Calculated properties

hydrogen diffusion along the Σ5 (210)[001] symmetric tilt grain boundary in fcc silver | RPBE (remark: the same calculation in r2SCAN missed its lab check) | activation enthalpy of diffusion in the [001] direction, including any defect formation enthalpy: 0.16 eV | activation enthalpy of diffusion in the [12̄0] direction, including any defect formation enthalpy: 0.15 eV | change in diffusion activation energy from bulk to boundary (direction of lowest activation energy): 0.02 eV | segregation-corrected activation energy difference, Q_gb + E_seg − Q_bulk (easiest direction): -0.14 eV
gaseous SnCl3(NCO), name: trichloro(isocyanato)tin | G0W0@ωB97X-D3(BJ)//ωB97X-D3(BJ) (remark: not checked against measurements) | binding energy of occupied level 2, counted from the highest, with levels of like energy grouped: 12.6 eV | binding energy of occupied level 3, counted from the highest, with levels of like energy grouped: 12.9 eV | binding energy of occupied level 4, counted from the highest, with levels of like energy grouped: 13.1 eV | binding energy of occupied level 5, counted from the highest, with levels of like energy grouped: 14.4 eV | binding energy of occupied level 6, counted from the highest, with levels of like energy grouped: 16.0 eV | binding energy of occupied level 7, counted from the highest, with levels of like energy grouped: 16.5 eV
thallium-doped 4H-SiC (P6_3mc) containing 3.0×10²¹ cm⁻³ of substitutional Tl_C (6.25% of that sublattice), periodic array of neutral dopants, site beside 4 Si (hexagonal), at the undoped r2SCAN lattice, site symmetry 3m, no spin-orbit coupling | HSE06 on r²SCAN geometries (remark: not checked against measurements; the structure may be peculiar to so small a cell; another form is close in energy, and other methods may prefer it; the conduction band edge is ill-defined) | ΔE_C on doping, lowest sublevel of the split edge: -3.211 eV | unfolding weight of the lowest-energy CBM sublevel: 10 % | doping-induced energy shift of the second level from the bottom of the split CB edge manifold: 0.012 eV | spectral weight of the second-lowest level of the split conduction band edge: 13 % | shift ΔE of the third-lowest CBM-derived level upon doping: 0.277 eV | spectral weight of the third-lowest level into which the conduction band edge splits: 33 %
regular Si atom (as a self-trapping site) near the interface of amorphous HfO2 on amorphous SiO2, 2.2 Å into the amorphous SiO2 from interface 1, at a site bonded to 4 O | HISS (remark: one site in one model; the same calculation in HSE06 missed its lab check) | ε(0/-2) − E_VBM, a-HfO₂: 6.34 eV
bare anatase TiO2(101), F atom (bonded to Xe) of intact adsorbed XeF2, coverage 0.86 per nm² | r²SCAN ΔSCF on r²SCAN+rVV10 geometries (remark: its lab check passed, but had no case like this; at best metastable, as a reacted form is lower; less sure, as electrons probably drifted into a level that the hole pulls down) | F 1s BE (vs. E_vac of the adsorbate-free surface, one-point calibration to experiment): 690.94 eV
amorphous Ga-Zn oxide (Ga:Zn = 2:1), O atom (bonded to 3 Ga; 3.56 Å from the defect) at an O vacancy (charge +2; the missing O was bonded to 2 Ga and 1 Zn; nearest metals Zn at 1.9 Å, Ga at 1.9 Å, Ga at 3.0 Å, Zn at 3.3 Å and Ga at 3.5 Å) | HSE06 on r²SCAN geometries (remark: such values missed their lab check; a learned potential made the glass) | electric quadrupole coupling constant C_Q of the O-17 nucleus: 5.68 MHz
hydrogen-passivated Si(100)-2×1 surface with one H bonded to each dimer Si atom, reaction Si-H* + Al2Me6 → Si-Al2Me5* + CH4 (ligand exchange on a hydrogen-ended surface), 1.18 nm² cell | RPBE//r²SCAN+rVV10 (remark: not checked against measurements) | intrinsic activation energy (adsorbed state to transition state): 1.85 eV | transition-state energy relative to the separated reactants: 2.24 eV | reverse barrier from the adsorbed products: 2.20 eV | overall energy barrier including desorption (largest rise from any state to a subsequent one): 2.24 eV
reaction SiI₂N(C(CH₃)(NCH₃))(CH₃)* ⟶ SiIN(C(CH₃)(NCH₃))(CH₃)* + I* on a NiSi(010) slab terminated by Ni and Si (cell axes ordered b < a < c) | optB88-vdW//rev-vdW-DF2 (remark: the same calculation in rev-vdW-DF2 missed its lab check) | forward activation barrier from the adsorbed reactant: 0.02 eV
antiferrodistortive SrTiO₃, complex formed by a H interstitial defect and Al on the Ti site, charge 0, C1 but nearly Cs symmetry, atom: the defect's Al, with 6 O and 1 H as neighbours | r²SCAN (remark: the perfect host has unstable modes in r2SCAN) | highest single-atom vibrational wavenumber with all other atoms frozen: 459 cm-1 | Einstein-oscillator wavenumber ν̃_E for one atom vibrating along its second-stiffest axis in an otherwise rigid lattice: 402 cm-1 | lowest principal Einstein frequency of the atom with the rest of the lattice held fixed: 387 cm-1
SiO2 on Si(111) (model 2), Si atom (bonded to 3 Si at 2.36 to 2.37 Å; 0.0 Å from the defect's centre; 0.6 Å into the Si from the interface) at a Si dangling bond (backed by three Si, a centre of the Pb family) (charge -1; 0.6 Å into the Si from the interface) in a stack | HSE06 ΔSCF (remark: atoms' shifts narrowly missed their lab check; one small model of the interface; the frozen core made Si's shifts 12% too large in test molecules) | Si 2p chemical shift relative to the same atom in the absence of the defect: -1.51 eV
gas-phase ion-pair formation e⁻ + SiF3(hmds) → SiF3⁻ + hmds⁺ (rearranged) + e⁻, hmds: bis(trimethylsilyl)amido | ωB97M-V//ωB97X-D3(BJ) (remark: not checked against measurements) | E_th (thermochemical, 0 K): 8.47 eV
amorphous oxide with a metal composition of In:Ga:Zn = 2:1:3, O atom (bonded to 1 In, 1 Ga and 2 Zn; to 2 In, 1 Ga and 2 Zn without the defect; 2.93 Å from the defect) at an O vacancy (charge 0; the missing O was bonded to 2 In and 1 Zn; nearest metals Zn at 1.3 Å, In at 2.1 Å, In at 2.2 Å, Ga at 2.9 Å and Ga at 3.0 Å) | LAK on r²SCAN geometries (remark: such values missed their lab check; a learned potential made the glass) | electric quadrupole coupling constant C_Q of the O-17 nucleus: 4.36 MHz
NiAl in Pm-3m, free-standing 2.33 nm diameter [100] nanowire, 104 atoms per repeat, as Al52Ni52, 300 K, current along the wire | r²SCAN (remark: not checked against measurements) | Sharvin conductance at a Fermi-level offset of -0.2 eV: 43.6 G₀ | Sharvin conductance at a Fermi-level offset of -0.1 eV: 43.1 G₀ | Sharvin conductance at a Fermi-level offset of +0.1 eV: 41.1 G₀ | Sharvin conductance at a Fermi-level offset of +0.2 eV: 41.8 G₀
reaction of B(CH₃)₂(OCH₃) with CH₃OH to form B(CH₃)(OCH₃)₂ and CH₄ in the gas phase | transition-state theory with Eckart tunneling on r²SCAN-D4//ωB97X-D3(BJ) (remark: the same calculation in ωB97M-V missed its lab check on rates) | log10 k at 100 °C (high-pressure limit, k in cm³ molecule⁻¹ s⁻¹): -28.8 | log10 k at 200 °C (high-pressure limit, k in cm³ molecule⁻¹ s⁻¹): -26.0 | log10 k at 300 °C (high-pressure limit, k in cm³ molecule⁻¹ s⁻¹): -24.1 | log10 k at 400 °C (high-pressure limit, k in cm³ molecule⁻¹ s⁻¹): -22.6
dissociation of adsorbed Ni(CH₂CHCH₂)₂ into adsorbed Ni(CH₂CHCH₂)(CH₂CCH₂) and adsorbed H on Ni-terminated δ-Ni₂Si(100), axes ordered b < a < c, at a CH₃ precoverage of 6.7 nm⁻², 1.05 nm² cell | harmonic transition-state theory on RPBE//rev-vdW-DF2 (remark: the layer rearranges into a higher form than its reference, and a lower one may exist; may be too fast, as any rise to the separated fragments isn't counted; the reactant is unbound in this method, so this means little) | log10 k_fwd (s⁻¹) at 200 °C: -6.6 | log10 k_fwd (s⁻¹) at 300 °C: -3.3 | log10 k_fwd (s⁻¹) at 400 °C: -1.0
InP, complex formed by a vacancy on the P sublattice and N on the P site, charge +1, C1 symmetry, local vibrational mode: the 2nd highest of 3 | HSE06 at r²SCAN's lattice (remark: the structure may be metastable in r2SCAN) | ω_harm (64-site cell, 1 k-point): 428 cm-1
monoclinic Ga₂O₃, complex formed by a vacancy on the Ga sublattice and S on the O site, charge 0, spin 1/2, on the Ga site with 4 O at a mean 1.84 Å and the O site with 3 Ga at a mean 1.87 Å, about C1 symmetry, nucleus: O with 1 S at 1.60 Å and 1 Ga at 2.02 Å, 1.6 Å from the atom with the most spin | DD-PBE0 on HSE06 geometries (remark: a lower, rearranged state exists) | a_iso(¹⁷O): -22.1 MHz | uniaxial hyperfine constant b of the oxygen-17 nucleus (A∥ = a + 2b): -21.2 MHz | ¹⁷O quadrupole coupling constant: -10.3 MHz | integrated spin magnetization in the atom's Voronoi volume: 0.115 electrons
gas-phase oxidative addition of H₂O to MoBr₄ to form MoH(OH)Br₄ | transition-state theory with Eckart tunneling on PW6B95-D3(BJ)//ωB97X-D3(BJ) (remark: the same calculation in ωB97M-V missed its lab check on rates; a lower saddle may exist; needs a change of spin, so may be far slower; another path, which needs no crossing of spins, may set the rate; may be far slower at low pressure) | log10 of the high-pressure-limit rate constant (cm³ molecule⁻¹ s⁻¹) for the singlet pathway at 100 °C: -41.9 | log10 of the high-pressure-limit rate constant (cm³ molecule⁻¹ s⁻¹) for the singlet pathway at 200 °C: -35.9 | log10 of the high-pressure-limit rate constant (cm³ molecule⁻¹ s⁻¹) for the singlet pathway at 300 °C: -31.9 | log10 of the high-pressure-limit rate constant (cm³ molecule⁻¹ s⁻¹) for the singlet pathway at 400 °C: -29.0
amorphous oxide with a metal composition of In:Ga:Zn = 1:3:6, In atom (with a share of the trapped electrons; neighbours O at 2.12, 2.42 and 2.55 Å; H at 1.90 Å; nearest metal Ga at 2.74 Å; 1.69 Å from the defect) at an O vacancy with one H 2.4 Å away (charge -1; as H on metal; the missing O was bonded to 2 In, 1 Ga and 1 Zn; the metals nearest to the vacant site are In at 1.7 Å, Ga at 1.9 Å, Zn at 2.3 Å, In at 2.6 Å and Zn at 3.4 Å) | LAK on r²SCAN geometries (remark: such values missed their lab check, which had only other elements; a learned potential made the glass; it may ionize in a larger cell; metals trap two of the electrons, and in HSE06 such forms are almost never as stable as charge +1; the sign means little, as η is near 1) | ¹¹⁵In quadrupolar coupling constant C_Q: -344 MHz | η_Q: 0.90
PbZrO₃ in Pbam, Mo on the Zr site | r²SCAN with HSE06 band edges (remark: less sure for a partly filled d or f shell; the host's gap is unsure) | E(1+/2+) - E_VBM: 2.23 eV | E_CBM - E(1+/2+): 1.63 eV
chlorine transfer to the surface (SiCl₄* → SiCl₃* + Cl*) on Si-terminated C54-TiSi₂(111) with an initial F adatom density of 13.2 nm⁻², 1.36 nm² cell | harmonic transition-state theory on rev-vdW-DF2 (remark: this method missed its lab check on clean surfaces' barriers; the surface itself rearranges; the layer rearranges into a lower form than its reference; the layer has a lower arrangement that the search missed; the barrier may be too high, as the path starts above the reactants' lowest state; counts from the reactant's rearranged layer; the top may be too high, as its layer is in a higher form than the reactant's; the search may have missed a lower arrangement of the layer; may include a further rebuilding of the surface; the layer is metastable; may be too fast, as any rise to the separated fragments isn't counted) | log10 k_fwd (s⁻¹) at 200 °C: -17.7 | log10 k_fwd (s⁻¹) at 300 °C: -12.5 | log10 k_fwd (s⁻¹) at 400 °C: -8.9
alpha-Al₂O₃ in R3̄c, Rh on the Al site, charge -2, spin 1, about C3 symmetry, nucleus: Al with 6 O at 1.91 to 1.93 Å, 2.66 Å from the atom with the most spin | PBEsol on HSE06 geometries | quadrupole coupling constant C_Q(²⁷Al): 1.41 MHz | integrated spin magnetization in the atom's Voronoi volume: -0.003 electrons
Mo(110) with no preadsorbed species, band of the antisymmetric deformation of CH3 bonded to N (the higher in wavenumber of 2 such; 2 modes per cell) at the reacting site before the step NMe2* → MeN=CH2* + H* (earlier: NMe2 is adsorbed alone), 1.1 nm² cell | r²SCAN+rVV10 (remark: not checked against measurements) | infrared intensity I_⊥ (per cell, field perpendicular to the surface plane): 8.6 km/mol
oxygen-vacancy–hydrogen complex near the interface of an amorphous HfO₂ film on amorphous InGaZnO₄, 6.3 Å into the amorphous InGaZnO4 from interface 1 | HSE06 (remark: one site in one model; the passivant doesn't stay bonded at the defect; its depth differs with its charge) | net spin magnetic moment in charge state +3: 0.00 μ_B | shortest bond length of the H atom, to O, charge state +3: 0.976 Å | partial charge of the hydrogen atom from intrinsic atomic orbitals, charge state +3: 0.38 e